According to DFT (r2SCAN), CsSnTe2 [I4/mcm] has a density of 5.139 g/cm³, a mean distance to the nearest neighbour of 3.164 Å, a lattice constant a of 9.281 Å, a lattice constant c of 7.606 Å and a mean distance from the Cs site to its 10 nearest neighbours of 3.903 Å.